crystal & system & theory & remark & C_Q(¹⁷O) [MHz] & η (EFG) \\
\hline
amorphous InGaZnO$_{4}$ quenched at 270 K/ps & O atom (bonded to 2 In and 2 Zn at 1.96 to 2.24 Å), defect-free quenched configuration #4 & r²SCAN & such values missed their lab check; a learned potential made the glass & 2.22 & 0.31 \\